Relaxed structures from a DFT study of Si on C's site at the Si core of the basal 90° Shockley partial in SiC (P63mc)

They can include metastable forms and reference structures, such as a clean host or a free molecule. Learned potentials proposed many of the starting structures, and made any amorphous part.

The defect in the dipole's cell (C447Si449), relaxed in r2SCAN:
896
Lattice="19.5527 -20.1928 -1.5565 17.7566 20.1928 1.5522 0 0 12.3107" pbc="T T T"
Si 8.973 -2.385 -0.185
C 8.887 -5.5 -0.064
C 17.586 -17.962 -0.007
Si 19.375 -17.342 -0.004
C 19.459 -15.449 -0.008
Si 15.952 -14.779 -0.009
Si 21.246 -14.827 -0.009
C 15.977 -12.892 -0.011
C 21.284 -12.925 -0.012
Si 14.213 -12.259 -0.012
Si 19.514 -12.289 -0.011
Si 24.853 -12.318 -0.02
C 14.207 -10.389 -0.013
C 19.519 -10.397 -0.011
C 24.863 -10.409 -0.015
Si 12.43 -9.781 -0.016
Si 17.742 -9.763 -0.011
Si 23.079 -9.768 -0.012
Si 28.432 -9.771 -0.017
C 12.411 -7.908 -0.02
C 17.717 -7.872 -0.01
C 23.066 -7.861 -0.01
C 28.438 -7.843 -0.012
Si 8.881 -7.348 -0.037
Si 14.17 -7.277 -0.013
Si 19.486 -7.244 -0.009
Si 24.846 -7.224 -0.011
Si 30.23 -7.212 -0.017
C 14.128 -5.401 -0.009
C 19.432 -5.355 -0.007
C 24.809 -5.323 -0.009
C 30.253 -5.293 -0.02
Si 10.642 -4.883 -0.019
Si 5.406 -4.812 -0.021
Si 15.872 -4.746 -0.006
Si 21.196 -4.714 -0.008
Si 26.594 -4.68 -0.015
Si 32.075 -4.689 -0.009
C 10.651 -3.053 -0.008
C 5.488 -2.926 -0.018
C 15.772 -2.856 0.003
C 21.083 -2.819 -0.008
C 26.52 -2.779 -0.002
C 32.155 -2.786 -0.008
Si 13.988 -2.252 0.004
Si 3.788 -2.239 0.013
Si 19.265 -2.202 -0.002
Si 24.656 -2.147 0.003
Si 30.37 -2.088 -0.003
C 13.786 -0.365 0.029
C 19.061 -0.317 0.004
C 24.373 -0.259 -0.004
C 36.011 -0.303 0.004
C 30.733 -0.209 0.001
C 4.055 -0.347 0.074
Si 5.932 0.241 0.125
Si 11.992 0.229 0.072
Si 9.406 0.204 1.203
C 8.07 -3.026 1.363
C 8.97 2.094 1.414
C 20.236 -17.981 1.538
C 22.122 -15.469 1.531
C 16.812 -15.426 1.53
Si 23.922 -14.856 1.523
Si 18.59 -14.807 1.53
C 13.332 -12.864 1.527
C 18.626 -12.911 1.528
C 23.954 -12.946 1.522
Si 16.861 -12.275 1.528
Si 22.178 -12.303 1.526
C 11.55 -10.399 1.524
C 16.861 -10.393 1.527
C 22.187 -10.404 1.527
C 27.538 -10.418 1.521
Si 9.773 -9.799 1.519
Si 15.086 -9.769 1.527
Si 20.406 -9.767 1.529
Si 25.758 -9.768 1.524
C 9.764 -7.936 1.508
C 15.062 -7.887 1.526
C 20.385 -7.868 1.53
C 25.755 -7.849 1.528
Si 11.528 -7.319 1.524
Si 16.822 -7.254 1.529
Si 22.161 -7.238 1.53
Si 27.542 -7.204 1.53
C 6.254 -5.455 1.515
C 11.507 -5.459 1.529
C 16.77 -5.37 1.532
C 22.111 -5.342 1.532
C 27.538 -5.281 1.537
Si 8.027 -4.875 1.456
Si 13.24 -4.783 1.53
Si 18.524 -4.728 1.533
Si 23.885 -4.699 1.531
Si 29.376 -4.666 1.533
C 2.886 -2.872 1.543
C 13.166 -2.893 1.542
C 18.411 -2.835 1.536
C 23.776 -2.799 1.532
C 29.419 -2.76 1.535
Si 6.37 -2.358 1.527
Si 11.395 -2.309 1.527
Si 27.528 -2.325 1.548
Si 16.61 -2.217 1.543
Si 21.941 -2.188 1.533
Si 33.112 -2.168 1.536
C 21.716 -0.303 1.532
C 33.385 -0.277 1.534
Si 19.908 0.323 1.54
Si 35.174 0.338 1.543
Si 25.205 0.468 1.514
Si 29.973 0.509 1.541
C 19.74 2.216 1.541
C 24.988 2.319 1.541
C 30.1 2.375 1.542
Si 5.184 2.793 1.546
Si 10.755 2.756 1.516
Si 16.159 2.821 1.546
Si 21.486 2.859 1.539
Si 31.881 2.932 1.539
C 5.251 4.693 1.536
C 10.691 4.657 1.531
C 16.072 4.711 1.542
C 21.406 4.744 1.541
C 31.937 4.811 1.543
Si 7.058 5.302 1.509
Si 12.472 5.314 1.539
Si 17.842 5.354 1.541
Si 23.158 5.396 1.542
Si 28.437 5.478 1.543
C 7.078 7.223 1.526
C 12.446 7.224 1.54
C 17.8 7.249 1.541
C 23.123 7.277 1.54
C 28.428 7.339 1.54
Si 10.656 7.849 1.537
Si 16.014 7.869 1.542
Si 21.345 7.884 1.54
Si 26.654 7.925 1.54
C 10.658 9.767 1.541
C 16.007 9.764 1.543
C 21.33 9.763 1.54
C 26.644 9.785 1.534
Si 14.229 10.401 1.544
Si 19.558 10.395 1.542
Si 24.867 10.387 1.536
C 14.248 12.309 1.548
C 19.57 12.286 1.544
C 24.864 12.254 1.533
Si 16.038 12.929 1.547
Si 21.345 12.898 1.541
C 21.387 14.78 1.543
C 11.156 -0.42 1.593
C 1.346 -0.318 1.556
C 16.394 -0.331 1.56
Si 3.153 0.3 1.571
Si 14.573 0.285 1.584
C 3.355 2.192 1.554
C 14.386 2.178 1.551
Si 26.722 2.95 1.555
C 26.689 4.824 1.551
C 16.091 14.824 1.551
Si 17.888 15.449 1.551
C 18.001 17.346 1.559
Si 16.252 17.995 1.558
Si 27.609 -0.139 1.667
C 6.744 -0.523 1.76
C 8.277 -0.527 2.472
Si 8.806 -2.356 2.906
Si 8.881 -7.335 3.043
C 8.876 -5.476 3.019
Si 10.616 -4.827 3.049
C 24.393 -0.266 3.043
C 30.784 -0.22 3.043
Si 7.944 2.716 2.973
C 7.956 4.638 3.027
C 17.578 -17.962 3.07
Si 19.37 -17.341 3.073
C 19.456 -15.449 3.07
Si 15.957 -14.774 3.07
Si 21.243 -14.826 3.068
C 15.981 -12.89 3.068
C 21.283 -12.925 3.066
Si 14.212 -12.267 3.069
Si 19.512 -12.289 3.068
Si 24.855 -12.32 3.059
C 14.208 -10.395 3.067
C 19.519 -10.398 3.068
C 24.864 -10.41 3.064
Si 12.433 -9.786 3.062
Si 17.741 -9.765 3.068
Si 23.079 -9.769 3.066
Si 28.432 -9.77 3.063
C 12.417 -7.919 3.058
C 17.717 -7.873 3.068
C 23.066 -7.862 3.069
C 28.438 -7.842 3.071
Si 14.172 -7.278 3.063
Si 19.485 -7.245 3.069
Si 24.846 -7.225 3.068
Si 30.229 -7.211 3.075
C 14.131 -5.402 3.065
C 19.43 -5.356 3.072
C 24.808 -5.325 3.072
C 30.252 -5.292 3.085
Si 5.406 -4.817 3.065
Si 15.872 -4.744 3.071
Si 21.194 -4.716 3.071
Si 26.592 -4.678 3.093
Si 32.076 -4.69 3.075
C 5.494 -2.94 3.074
C 10.573 -2.933 3.057
C 15.769 -2.852 3.079
C 21.079 -2.822 3.072
C 26.518 -2.777 3.103
C 32.157 -2.789 3.081
Si 3.783 -2.249 3.083
Si 13.979 -2.246 3.086
Si 19.263 -2.202 3.075
Si 24.658 -2.155 3.062
Si 30.375 -2.097 3.072
C 3.972 -0.351 3.114
C 13.7 -0.364 3.141
C 19.054 -0.318 3.072
C 36.012 -0.302 3.089
Si 5.766 0.239 3.148
Si 0.509 0.32 3.102
Si 17.252 0.31 3.085
Si 22.556 0.347 3.061
Si 32.559 0.373 3.063
C 6.07 2.128 3.069
C 11.665 2.12 3.087
C 17.077 2.203 3.081
C 22.378 2.238 3.075
C 32.712 2.269 3.078
Si 2.49 2.828 3.096
Si 13.457 2.782 3.09
Si 18.833 2.841 3.077
Si 24.106 2.906 3.086
Si 34.491 2.876 3.081
Si 29.301 3.038 3.103
C 13.38 4.68 3.08
C 18.746 4.728 3.078
C 24.047 4.783 3.083
C 29.313 4.882 3.084
Si 9.761 5.275 3.065
Si 15.16 5.334 3.082
Si 20.506 5.37 3.077
Si 25.796 5.439 3.084
Si 31.083 5.458 3.083
C 9.759 7.203 3.075
C 15.124 7.237 3.081
C 20.465 7.259 3.078
C 25.775 7.309 3.077
Si 7.978 7.855 3.069
Si 13.335 7.859 3.081
Si 18.685 7.877 3.079
Si 23.998 7.902 3.077
Si 29.314 7.932 3.08
C 13.332 9.765 3.083
C 18.672 9.764 3.081
C 23.984 9.77 3.075
Si 11.552 10.415 3.081
Si 16.898 10.398 3.082
Si 22.211 10.39 3.078
C 11.565 12.34 3.085
C 16.917 12.297 3.085
C 22.215 12.27 3.079
Si 18.698 12.917 3.084
Si 23.988 12.87 3.072
Si 13.363 12.952 3.085
C 18.75 14.807 3.088
C 13.405 14.853 3.089
Si 20.536 15.427 3.085
Si 15.217 15.468 3.09
C 15.323 17.366 3.095
Si 18.909 17.978 3.098
Si 11.822 0.22 3.188
C 27.562 2.423 3.172
Si 27.865 0.646 3.718
Si 8.34 0.213 4.294
C 8.056 -3.005 4.496
Si 29.999 0.555 4.539
C 8.798 2.08 4.504
C 20.231 -17.98 4.612
C 22.121 -15.468 4.606
C 16.809 -15.431 4.609
Si 23.92 -14.855 4.598
Si 18.587 -14.809 4.61
C 13.324 -12.881 4.606
C 18.624 -12.913 4.607
C 23.953 -12.945 4.598
Si 16.859 -12.277 4.608
Si 22.178 -12.302 4.604
C 11.551 -10.4 4.6
C 16.86 -10.394 4.607
C 22.188 -10.403 4.606
C 27.538 -10.419 4.599
Si 9.773 -9.8 4.593
Si 15.085 -9.768 4.605
Si 20.407 -9.766 4.607
Si 25.758 -9.766 4.603
C 9.764 -7.938 4.581
C 15.061 -7.885 4.604
C 20.387 -7.866 4.608
C 25.756 -7.846 4.608
Si 11.527 -7.316 4.587
Si 16.822 -7.254 4.607
Si 22.163 -7.234 4.608
Si 27.542 -7.2 4.614
C 6.255 -5.46 4.597
C 11.505 -5.453 4.582
C 16.769 -5.369 4.61
C 22.115 -5.337 4.611
C 27.53 -5.274 4.628
Si 8.018 -4.866 4.556
Si 13.246 -4.794 4.604
Si 18.523 -4.727 4.611
Si 23.89 -4.688 4.612
Si 29.328 -4.611 4.611
C 2.888 -2.866 4.623
C 13.181 -2.914 4.614
C 18.409 -2.835 4.614
C 23.79 -2.785 4.612
C 29.32 -2.626 4.612
Si 11.414 -2.362 4.627
Si 6.375 -2.299 4.61
Si 16.61 -2.216 4.618
Si 21.94 -2.181 4.61
Si 33.117 -2.17 4.612
C 1.36 -0.318 4.65
C 16.407 -0.33 4.623
C 21.688 -0.299 4.589
C 33.36 -0.276 4.616
Si 14.598 0.287 4.641
Si 19.891 0.325 4.605
Si 35.161 0.339 4.623
Si 25.089 0.38 4.636
C 3.37 2.186 4.638
C 14.402 2.18 4.623
C 19.728 2.218 4.613
C 24.964 2.284 4.633
C 30.159 2.409 4.63
Si 10.686 2.683 4.6
Si 5.204 2.778 4.63
Si 16.166 2.824 4.62
Si 21.472 2.861 4.61
Si 31.907 2.951 4.625
C 10.658 4.617 4.611
C 5.258 4.683 4.617
C 16.076 4.713 4.619
C 21.4 4.747 4.613
C 31.948 4.822 4.621
C 26.661 4.86 4.642
Si 7.065 5.289 4.588
Si 12.455 5.294 4.616
Si 17.845 5.355 4.617
Si 23.148 5.41 4.612
Si 28.429 5.466 4.629
C 7.081 7.215 4.604
C 12.438 7.213 4.618
C 17.802 7.25 4.618
C 23.118 7.287 4.613
C 28.428 7.331 4.621
Si 10.654 7.85 4.614
Si 16.016 7.869 4.619
Si 21.342 7.888 4.616
Si 26.651 7.923 4.616
C 10.658 9.768 4.618
C 16.007 9.764 4.62
C 21.327 9.766 4.617
C 26.643 9.782 4.609
Si 14.229 10.403 4.621
Si 19.557 10.395 4.62
Si 24.867 10.389 4.613
C 14.249 12.311 4.623
C 19.569 12.286 4.622
C 24.865 12.258 4.61
Si 16.038 12.93 4.624
Si 21.344 12.898 4.619
C 16.091 14.825 4.627
C 21.386 14.779 4.622
Si 17.888 15.45 4.628
C 18.001 17.348 4.636
Si 16.251 17.996 4.635
Si 27.358 -2.077 4.662
C 6.594 -0.404 4.69
Si 3.18 0.296 4.672
Si 26.664 3.009 4.672
C 11.026 -0.533 4.838
C 26.828 -0.25 4.895
C 9.483 -0.554 5.514
Si 8.973 -2.385 5.971
C 17.582 -17.964 6.148
C 19.457 -15.451 6.148
Si 15.942 -14.791 6.146
Si 21.245 -14.828 6.146
C 15.972 -12.901 6.145
C 21.284 -12.926 6.144
Si 14.208 -12.268 6.143
Si 19.513 -12.29 6.145
Si 24.853 -12.318 6.136
C 14.205 -10.394 6.141
C 19.519 -10.398 6.145
C 24.863 -10.408 6.142
Si 12.43 -9.781 6.138
Si 17.742 -9.764 6.145
Si 23.081 -9.765 6.144
Si 28.433 -9.772 6.139
C 12.411 -7.908 6.134
C 17.717 -7.872 6.145
C 23.071 -7.855 6.146
C 28.442 -7.847 6.145
Si 8.881 -7.349 6.118
Si 14.17 -7.277 6.142
Si 19.486 -7.243 6.147
Si 24.853 -7.213 6.147
Si 30.231 -7.212 6.138
C 8.887 -5.5 6.091
C 14.128 -5.401 6.147
C 19.43 -5.353 6.149
C 30.256 -5.293 6.134
Si 10.642 -4.883 6.136
Si 5.406 -4.812 6.134
Si 15.872 -4.745 6.15
Si 21.194 -4.712 6.149
Si 32.077 -4.691 6.145
C 10.652 -3.053 6.147
C 5.488 -2.926 6.138
C 21.076 -2.817 6.149
C 32.159 -2.786 6.143
Si 30.374 -2.107 6.135
C 24.216 -0.266 6.137
C 30.681 -0.217 6.113
Si 22.477 0.346 6.144
Si 32.512 0.374 6.143
C 11.693 2.121 6.143
C 22.342 2.244 6.15
Si 7.955 2.72 6.092
Si 24.058 2.939 6.148
C 7.96 4.641 6.126
C 24.027 4.809 6.148
Si 9.762 5.279 6.145
Si 7.979 7.855 6.146
Si 19.372 -17.344 6.151
C 24.821 -5.303 6.153
Si 26.61 -4.64 6.18
C 15.774 -2.854 6.158
C 26.55 -2.713 6.231
Si 13.989 -2.252 6.16
Si 3.788 -2.239 6.168
Si 19.26 -2.199 6.153
Si 24.631 -2.127 6.174
C 13.788 -0.364 6.184
C 4.055 -0.347 6.23
C 19.05 -0.314 6.155
C 36.001 -0.302 6.162
Si 11.993 0.229 6.228
Si 0.495 0.322 6.175
Si 17.241 0.311 6.167
C 6.101 2.138 6.186
C 17.072 2.203 6.162
C 32.708 2.262 6.162
C 27.505 2.363 6.212
Si 2.486 2.83 6.17
Si 13.47 2.794 6.154
Si 18.83 2.839 6.157
Si 34.488 2.871 6.164
Si 29.267 2.958 6.178
C 13.386 4.687 6.156
C 18.745 4.727 6.156
C 29.293 4.831 6.166
Si 15.164 5.337 6.156
Si 20.505 5.371 6.155
Si 31.066 5.434 6.161
Si 25.775 5.47 6.164
C 9.761 7.206 6.152
C 15.126 7.238 6.157
C 20.466 7.26 6.156
C 25.766 7.33 6.156
Si 13.336 7.857 6.156
Si 18.685 7.877 6.158
Si 23.991 7.91 6.154
Si 29.312 7.932 6.157
C 13.334 9.763 6.158
C 18.672 9.764 6.159
C 23.98 9.776 6.152
Si 11.555 10.41 6.158
Si 16.898 10.398 6.16
Si 22.208 10.392 6.156
C 11.572 12.328 6.162
C 16.916 12.297 6.163
C 22.214 12.271 6.157
Si 13.365 12.949 6.163
Si 18.697 12.918 6.162
Si 23.988 12.868 6.151
C 18.75 14.809 6.165
C 13.411 14.85 6.166
Si 20.536 15.43 6.164
Si 15.219 15.467 6.167
C 15.326 17.366 6.171
Si 18.91 17.979 6.179
Si 5.933 0.241 6.28
Si 27.127 0.546 6.549
Si 9.407 0.204 7.358
C 8.07 -3.026 7.518
Si 8.027 -4.875 7.612
Si 25.053 0.539 7.602
C 8.971 2.094 7.569
C 20.234 -17.982 7.693
C 22.122 -15.47 7.686
C 16.809 -15.431 7.684
Si 23.921 -14.856 7.678
Si 18.587 -14.809 7.684
C 13.328 -12.872 7.682
C 18.624 -12.913 7.683
C 23.954 -12.946 7.677
Si 16.859 -12.278 7.682
Si 22.179 -12.301 7.681
C 11.55 -10.398 7.677
C 16.86 -10.395 7.681
C 22.189 -10.401 7.683
C 27.539 -10.419 7.677
Si 9.772 -9.799 7.675
Si 15.085 -9.769 7.68
Si 20.407 -9.765 7.684
Si 25.759 -9.765 7.68
C 9.763 -7.935 7.664
C 15.061 -7.887 7.68
C 20.387 -7.866 7.685
C 25.759 -7.844 7.684
Si 11.528 -7.319 7.679
Si 16.822 -7.254 7.684
Si 22.162 -7.233 7.685
Si 27.547 -7.203 7.686
C 6.254 -5.454 7.671
C 11.507 -5.459 7.684
C 16.769 -5.369 7.688
C 22.111 -5.338 7.688
C 27.554 -5.286 7.693
Si 13.24 -4.783 7.685
Si 18.523 -4.726 7.689
Si 23.884 -4.687 7.688
Si 29.38 -4.663 7.688
C 2.885 -2.871 7.699
C 13.167 -2.893 7.698
C 18.41 -2.832 7.694
C 23.761 -2.793 7.692
C 29.449 -2.765 7.692
Si 6.371 -2.358 7.682
Si 11.395 -2.309 7.682
Si 16.609 -2.215 7.7
Si 21.928 -2.179 7.691
Si 33.107 -2.173 7.693
Si 27.648 -2.115 7.725
C 11.157 -0.42 7.749
C 1.343 -0.318 7.712
C 16.397 -0.329 7.719
C 21.669 -0.297 7.692
C 33.341 -0.278 7.688
Si 3.151 0.3 7.726
Si 14.574 0.286 7.741
Si 19.885 0.326 7.699
Si 35.152 0.338 7.697
Si 29.937 0.398 7.699
C 3.355 2.191 7.709
C 14.387 2.178 7.707
C 19.724 2.219 7.697
C 30.088 2.291 7.708
C 24.897 2.399 7.697
Si 5.184 2.793 7.701
Si 10.756 2.756 7.671
Si 16.16 2.821 7.702
Si 21.467 2.864 7.694
Si 31.862 2.899 7.703
Si 26.636 3.038 7.717
C 5.25 4.693 7.692
C 10.691 4.657 7.686
C 16.073 4.711 7.698
C 21.397 4.749 7.696
C 31.924 4.785 7.699
C 26.657 4.883 7.702
Si 7.058 5.302 7.664
Si 12.473 5.314 7.695
Si 17.844 5.353 7.697
Si 23.145 5.41 7.697
Si 28.426 5.474 7.697
C 7.078 7.223 7.682
C 12.446 7.224 7.696
C 17.801 7.249 7.697
C 23.118 7.288 7.695
C 28.426 7.337 7.693
Si 10.657 7.849 7.693
Si 16.015 7.869 7.698
Si 21.341 7.888 7.696
Si 26.65 7.931 7.693
C 10.659 9.766 7.696
C 16.007 9.764 7.699
C 21.327 9.766 7.695
C 26.644 9.789 7.688
Si 14.229 10.401 7.699
Si 19.556 10.396 7.697
Si 24.865 10.389 7.691
C 14.249 12.309 7.701
C 19.569 12.287 7.7
C 24.863 12.255 7.688
Si 16.037 12.93 7.702
Si 21.344 12.9 7.697
C 16.091 14.825 7.706
C 21.386 14.781 7.699
Si 17.887 15.45 7.706
C 17.998 17.347 7.714
Si 16.248 17.995 7.712
C 28.186 -0.266 7.779
C 6.745 -0.523 7.915
C 8.277 -0.527 8.627
Si 8.807 -2.356 9.061
Si 7.944 2.716 9.128
C 17.579 -17.962 9.226
Si 19.37 -17.342 9.228
C 19.455 -15.449 9.224
Si 15.956 -14.775 9.223
Si 21.243 -14.826 9.223
C 15.981 -12.89 9.222
C 21.283 -12.925 9.22
Si 14.214 -12.264 9.22
Si 19.512 -12.289 9.222
Si 24.855 -12.32 9.213
C 14.208 -10.393 9.219
C 19.519 -10.398 9.222
C 24.865 -10.409 9.218
Si 12.433 -9.785 9.217
Si 17.741 -9.765 9.221
Si 23.082 -9.765 9.221
Si 28.433 -9.772 9.217
C 12.417 -7.918 9.213
C 17.717 -7.872 9.223
C 23.071 -7.855 9.223
C 28.442 -7.847 9.223
Si 8.88 -7.335 9.199
Si 14.172 -7.278 9.217
Si 19.485 -7.244 9.224
Si 24.854 -7.213 9.222
Si 30.232 -7.212 9.23
C 8.876 -5.476 9.174
C 14.131 -5.402 9.22
C 19.43 -5.354 9.227
C 24.823 -5.303 9.222
C 30.257 -5.294 9.241
Si 5.406 -4.817 9.22
Si 10.616 -4.828 9.204
Si 15.872 -4.744 9.227
Si 21.194 -4.712 9.227
Si 32.081 -4.697 9.232
Si 26.613 -4.641 9.212
C 5.494 -2.94 9.229
C 10.574 -2.934 9.212
C 15.769 -2.851 9.235
C 21.076 -2.818 9.232
C 32.171 -2.8 9.241
C 26.559 -2.714 9.195
Si 3.782 -2.249 9.238
Si 13.979 -2.246 9.242
Si 19.262 -2.2 9.235
Si 24.662 -2.124 9.196
Si 30.396 -2.111 9.241
C 19.056 -0.315 9.242
C 36.001 -0.302 9.24
C 24.342 -0.245 9.169
C 30.756 -0.243 9.241
Si 17.253 0.311 9.249
Si 22.533 0.352 9.209
Si 32.53 0.365 9.245
C 6.07 2.128 9.224
C 11.666 2.12 9.242
C 17.077 2.204 9.241
C 22.352 2.245 9.235
C 32.712 2.258 9.237
C 27.506 2.436 9.233
Si 13.457 2.782 9.246
Si 18.833 2.841 9.238
Si 24.064 2.94 9.245
Si 34.488 2.871 9.237
Si 29.276 2.998 9.237
C 7.957 4.638 9.182
C 13.381 4.68 9.236
C 18.747 4.728 9.237
C 24.03 4.811 9.246
C 29.302 4.86 9.229
Si 9.761 5.275 9.22
Si 15.161 5.334 9.238
Si 20.506 5.371 9.237
Si 31.073 5.445 9.236
Si 25.776 5.475 9.238
C 9.76 7.203 9.23
C 15.125 7.237 9.237
C 20.466 7.261 9.236
C 25.766 7.334 9.233
Si 7.978 7.855 9.224
Si 13.335 7.858 9.237
Si 18.686 7.877 9.236
Si 23.991 7.912 9.235
Si 29.313 7.934 9.231
C 13.333 9.765 9.238
C 18.672 9.764 9.236
C 23.98 9.776 9.232
Si 11.553 10.415 9.236
Si 16.898 10.398 9.238
Si 22.208 10.393 9.234
C 11.567 12.339 9.24
C 16.916 12.297 9.24
C 22.214 12.273 9.235
Si 18.697 12.918 9.24
Si 23.987 12.871 9.227
Si 13.364 12.95 9.24
C 18.75 14.808 9.243
C 13.406 14.851 9.243
Si 20.535 15.427 9.241
Si 15.216 15.468 9.245
C 15.32 17.367 9.25
C 3.972 -0.351 9.268
C 13.701 -0.364 9.297
Si 5.765 0.239 9.303
Si 11.822 0.22 9.344
Si 0.503 0.32 9.255
Si 27.772 0.605 9.348
Si 2.489 2.827 9.251
Si 18.907 17.979 9.253
Si 8.339 0.213 10.45
Si 9.773 -9.8 10.75
C 9.764 -7.938 10.737
Si 11.527 -7.316 10.743
C 11.505 -5.453 10.737
Si 8.018 -4.865 10.711
C 8.056 -3.005 10.651
C 26.828 -0.251 10.663
Si 25.119 0.401 10.726
Si 29.918 0.564 10.75
C 8.798 2.08 10.659
Si 7.065 5.289 10.744
C 20.233 -17.979 10.767
C 22.121 -15.468 10.76
C 16.812 -15.427 10.763
Si 23.921 -14.855 10.753
Si 18.589 -14.807 10.764
C 13.332 -12.865 10.76
C 18.626 -12.911 10.762
C 23.953 -12.945 10.752
Si 16.861 -12.274 10.761
Si 22.178 -12.302 10.758
C 11.551 -10.398 10.756
C 16.86 -10.392 10.761
C 22.188 -10.402 10.759
C 27.538 -10.419 10.753
Si 15.085 -9.767 10.759
Si 20.407 -9.765 10.761
Si 25.758 -9.767 10.757
C 15.061 -7.885 10.758
C 20.388 -7.865 10.762
C 25.757 -7.846 10.76
Si 16.822 -7.254 10.761
Si 22.164 -7.232 10.762
Si 27.543 -7.201 10.758
C 6.255 -5.46 10.752
C 16.769 -5.369 10.765
C 22.117 -5.335 10.763
C 27.533 -5.276 10.758
Si 13.246 -4.794 10.759
Si 18.523 -4.727 10.767
Si 23.894 -4.684 10.76
Si 29.331 -4.612 10.766
C 2.888 -2.866 10.779
C 13.181 -2.915 10.769
C 18.409 -2.835 10.772
C 23.8 -2.777 10.756
C 29.328 -2.627 10.769
Si 11.414 -2.362 10.782
Si 6.375 -2.299 10.765
Si 16.611 -2.217 10.775
Si 21.95 -2.18 10.764
Si 33.119 -2.171 10.775
Si 27.371 -2.083 10.771
C 6.594 -0.404 10.845
C 1.359 -0.319 10.802
C 16.408 -0.331 10.784
C 21.726 -0.296 10.768
C 33.361 -0.279 10.78
Si 3.179 0.296 10.826
Si 14.598 0.287 10.798
Si 19.91 0.325 10.776
Si 35.159 0.339 10.781
C 3.369 2.186 10.793
C 14.403 2.18 10.78
C 19.733 2.217 10.779
C 24.967 2.295 10.762
C 30.153 2.418 10.769
Si 10.686 2.683 10.755
Si 5.204 2.778 10.785
Si 16.167 2.824 10.778
Si 21.477 2.86 10.778
Si 31.901 2.947 10.774
Si 26.658 3.036 10.759
C 10.658 4.617 10.766
C 5.258 4.683 10.772
C 16.076 4.713 10.775
C 21.402 4.746 10.778
C 31.948 4.821 10.774
C 26.66 4.88 10.768
Si 12.455 5.293 10.772
Si 17.845 5.355 10.775
Si 23.15 5.412 10.782
Si 28.431 5.477 10.769
C 7.081 7.215 10.759
C 12.438 7.213 10.773
C 17.802 7.25 10.775
C 23.119 7.288 10.777
C 28.428 7.339 10.77
Si 10.654 7.849 10.77
Si 16.016 7.869 10.775
Si 21.343 7.888 10.775
Si 26.651 7.925 10.773
C 10.659 9.766 10.773
C 16.007 9.764 10.776
C 21.327 9.766 10.773
C 26.643 9.784 10.767
Si 14.23 10.403 10.776
Si 19.557 10.396 10.776
Si 24.867 10.39 10.769
C 14.249 12.31 10.779
C 19.569 12.286 10.778
C 24.865 12.259 10.765
Si 16.038 12.93 10.78
Si 21.344 12.898 10.775
C 16.091 14.825 10.783
C 21.385 14.779 10.777
Si 17.888 15.451 10.784
C 17.999 17.349 10.791
Si 16.248 17.995 10.791
C 11.025 -0.533 10.993
C 9.483 -0.554 11.669
Si 27.878 0.643 11.867
Si 7.955 2.72 12.247
Si 0.5 0.322 12.329
Si 17.246 0.31 12.325
Si 22.559 0.346 12.313
Si 32.531 0.375 12.318
C 6.101 2.138 12.341
C 11.692 2.121 12.298
C 17.075 2.203 12.32
C 22.379 2.239 12.314
C 32.712 2.268 12.316
C 27.551 2.441 12.257
Si 2.487 2.831 12.325
Si 13.469 2.794 12.309
Si 18.834 2.838 12.317
Si 24.106 2.91 12.307
Si 34.491 2.874 12.318
Si 29.302 3.034 12.297
C 7.96 4.641 12.281
C 13.385 4.687 12.311
C 18.747 4.726 12.315
C 24.048 4.786 12.314
C 29.31 4.883 12.314
Si 9.761 5.279 12.3
Si 15.163 5.337 12.312
Si 20.507 5.369 12.314
Si 25.796 5.446 12.324
Si 31.081 5.457 12.312
C 9.76 7.206 12.307
C 15.126 7.239 12.313
C 20.466 7.259 12.313
C 25.774 7.314 12.317
Si 7.979 7.855 12.301
Si 13.336 7.857 12.311
Si 18.685 7.876 12.314
Si 23.998 7.904 12.314
Si 29.314 7.934 12.311
C 13.334 9.763 12.313
C 18.672 9.764 12.314
C 23.984 9.771 12.309
Si 11.555 10.41 12.314
Si 16.898 10.398 12.316
Si 22.211 10.39 12.312
C 11.572 12.328 12.318
C 16.916 12.297 12.318
C 22.215 12.27 12.312
Si 13.366 12.947 12.32
Si 18.697 12.918 12.317
Si 23.989 12.868 12.307
C 13.412 14.847 12.325
C 18.75 14.808 12.321
Si 20.536 15.43 12.319
Si 15.219 15.467 12.324
C 15.328 17.365 12.33
Si 18.91 17.979 12.334
